Computed values

bare Ru(0001) vs. a-SiO2 (4.1 OH/nm²), initial uptake of RuO4 after the inhibitor butylamine (100 Pa; a layer with a one-molecule gap in each cell wherever it stays), precursor gas at 10 Pa by transition-state theory on r2SCAN+rVV10 (no better than guessing on published processes) (remark: this method missed its lab check on sticking probabilities; first steps on ideal surfaces, not a film's selectivity; one patch of a glass that a learned potential made; the limits are for a further step that takes 1 s or no time; the slab has a lower form; this approach missed its lab check on selectivity; uptake on Ru(0001) may be too high) => lower bound on log10 of the ratio of uptake rates, Ru(0001) to SiO2, at 150 °C 11.3, lower bound on log10 of the ratio of uptake rates, Ru(0001) to SiO2, at 250 °C 10.0, lower bound on log10 of the ratio of uptake rates, Ru(0001) to SiO2, at 350 °C 9.1, log10(uptake rate on Ru(0001) / uptake rate on SiO2) at 150 °C, upper limit 23.4, log10(uptake rate on Ru(0001) / uptake rate on SiO2) at 250 °C, upper limit 22.0, log10(uptake rate on Ru(0001) / uptake rate on SiO2) at 350 °C, upper limit 21.1